Sn2Be2As3P (space group C2, no. 5); DFT-r2SCAN; largest longitudinal component of the piezoelectric stress tensor in any direction: 0.10 C/m²; effective d_33 along the optimum direction: 0.8 pC/N; maximum shear piezoelectric coefficient d: 1.3 pC/N; hydrostatic d coefficient magnitude: 0.5 pC/N; maximum longitudinal g coefficient: 6.9 mV m/N; max. thickness-mode k²: 0.1 %
Pb15TiO17 (space group Pmm2); r²SCAN+rVV10 and r²SCAN; largest longitudinal component of the piezoelectric stress tensor in any direction: 0.29 C/m²; effective d_33 along the optimum direction: 7.6 pC/N; maximum shear piezoelectric coefficient d: 9.7 pC/N; hydrostatic d coefficient magnitude: 6.8 pC/N; maximum longitudinal g coefficient: 88.0 mV m/N; max. thickness-mode k²: 1.6 %